DFT results

1. InGa₂BSb₄ (space group P3m1): MACE-MPA-0 (machine-learned potential) (remark: without LO-TO splitting) top zone-centre optical mode 460 cm⁻¹
2. EuCd₂Ag₃ (space group Cmmm): SevenNet-0 (machine-learned potential) (remark: without LO-TO splitting) top zone-centre optical mode 159 cm⁻¹
3. RuCu2Al (space group P4/mmm): MACE-MPA-0 (machine-learned potential) (remark: without LO-TO splitting) top zone-centre optical mode 259 cm⁻¹
4. PbLa₂TiO₆ (space group R-3): MACE-MPA-0 (machine-learned potential) (remark: without LO-TO splitting) top zone-centre optical mode 611 cm⁻¹